Q: What does HSE give for the (100) face of Au₃Ag₅ (I-4m2) (thickness t = 4.1 Å)?
A: The DOS within ~0.2 eV of EF is 0.247 states/eV per atom.

Q: What does GGA-PBEsol give for neutral interstitial Te in Na₆OTe₂ (P-3m1) (27-site supercell)?
A: The calculated largest spacing between adjacent energy levels near the Fermi level is 1.274 eV and the calculated gap between the highest occupied and lowest unoccupied levels is 1.274 eV.

Task: estimate the PET-MAD-S 1.6 (machine-learned potential) result for Be₂HgZnTe₄ (P3m1).
Answer: volume 27.2 Å3/atom

Q: What does AM05 give for Pt substituting for Ir in Sr₂IrCoSi₂ (P-4m2) (1 out of 4)?
A: The DOS within ~0.4 eV of EF is 0.550 states/eV per atom.

Task: estimate the PBEsol+DMFT result for Ni substituting for Ag (site 1 of 3) in Ag₆TaNbTe₈ (P-4m2) (1 out of 12).
Answer: largest long-lived d-shell local moment in the paramagnetic state 0.777 Bohr magnetons and largest equal-time local magnetic moment of any d shell 1.725 Bohr magnetons

Q: What does r²SCAN+rVV10 give for S substituting for O (next to 1 V) in CaV₂O₅ (Pmmn) (1 out of 20) (remark: not the ground state)?
A: The substitution energy E_sub is 3.17 eV.

Task: estimate the HSEsol result for the (100) face of NaLiSeO₄ (I-4) (thickness t = 5.3 Å).
Answer: calculated band gap Eg 6.19 eV

Task: estimate the N12 result for a neutral vacant Ga site (4-fold site) in SrPtNiGa₂ (P4/nmm) (pure-element reservoirs, 30-atom supercell) (remark: doubtful: it includes the strain energy of another functional's geometry).
Answer: E_form 1.88 eV

Task: estimate the GGA-PBEsol result for the (11-20) face of CdGa₂HfO₆ (P-3m1) (thickness t = 6.8 Å).
Answer: VBM depth below vacuum 5.74 eV

Task: estimate the PBEsol+DMFT result for ScTi₂Fe₃ (P4/mmm).
Answer: largest long-lived d-shell local moment in the paramagnetic state 0.191 Bohr magnetons, largest equal-time local magnetic moment of any d shell 1.681 Bohr magnetons and m*/m_band 1.349

Q: What does r²SCAN give for Ga substituting for Si in Ta₂Ni₂GeSi (Pmc2₁) (1 out of 4)?
A: The substitution energy E_sub is 1.07 eV.

Q: What does GGA-PBEsol give for the (11-20) face of SrCaAu₂Ga₂ (P-3m1) (thickness t = 6.8 Å)?
A: The vacuum work function is 3.54 eV.

Q: What does rVV10 give for I substituting for Br in cubic CsYbBr₃ (Pm-3m) (1 out of 24) (remark: doubtful: it includes the strain energy of another functional's geometry)?
A: The substitution energy E_sub is 0.72 eV.

Task: estimate the r²SCAN result for a neutral Zn interstitial in Ba2SrZn (P4/mmm) (32-atom cell).
Answer: DOS within ~0.4 eV of EF 1.031 states/eV per atom

Q: What does r²SCAN+rVV10 give for the (010) face of Cs₂NiPo₂ (Immm) (thickness t = 8.4 Å)?
A: The conduction band minimum below the vacuum level is 2.66 eV.

Q: What does r²SCAN give for Ca₄GeTe₅ (I4) (remark: doubtful)?
A: The electron effective mass is 0.43 m_0.

Q: What does GGA-PBEsol give for the (11-20) face of HgZn₄S₃Te₂ (R3m) (thickness t = 4.1 Å)?
A: The VBM depth below vacuum is 5.68 eV.

Task: estimate the r²SCAN result for a neutral Si-on-Co antisite in TiCoSi (P4/nmm) (24-atom cell).
Answer: average outward breathing displacement of the defect's nearest neighbours 0.036 Å and maximum change in position of a host atom 0.132 Å

Q: What does r²SCAN+SOC give for NbPt₂Pd₆ (C2/m)?
A: The volume is 15.2 Å3/atom.

Task: estimate the r²SCAN+rVV10 result for Bi3Se4 (R-3m).
Answer: DOS within ~0.4 eV of EF 0.372 states/eV per atom

Task: estimate the r²SCAN result for Sr₂Ag₂ZrSe₅ (C2/m).
Answer: hole effective mass mh* harmonically averaged over directions 0.403 m_0

Q: What does r²SCAN give for Sc substituting for Ti in HfTi₄C₅ (I4/m) (1 out of 12)?
A: The a is 6.984 Å, the c-axis lattice parameter is 4.424 Å, the average nearest-neighbor distance at the 6-coordinate dopant site is 2.263 Å and the ΔV_atom/V_atom is 1.371 %.

Q: What does DFT-LDA give for Cl substituting for C in AgBC₄N₄ (P-43m) (1 out of 12) (remark: doubtful: it includes the strain energy of another functional's geometry)?
A: The substitution energy E_sub is 2.36 eV.

Task: estimate the r²SCAN result for N substituting for O in Ba₃MgO (Pm-3m) (1 out of 8).
Answer: a 5.601 Å, average nearest-neighbor distance at the 6-coordinate dopant site 2.751 Å and ΔV_atom/V_atom 0.615 %